Crystal, Case, Method, "d_Zr–N (newly formed bond, final state) [Å]"
(0001) surface of β-Si3N4 covered with NH2 (6.0 nm⁻²) and NH (6.0 nm⁻²), "reaction N-Zr(C5H5)(NH2)(NMe2)* + NH3 → N-Zr(C5H5)(NH2)2* + HNMe2 (co-reactant's ligand exchange; following N-H* + ZrCp(NMe2)3 → N-Zr(C5H5)(NMe2)2* + HNMe2 and then N-Zr(C5H5)(NMe2)2* + NH3 → N-Zr(C5H5)(NH2)(NMe2)* + HNMe2; the grafted Zr is bonded to one NH of the surface), simulation cell of area 1.50 nm²", r²SCAN+rVV10, 2.07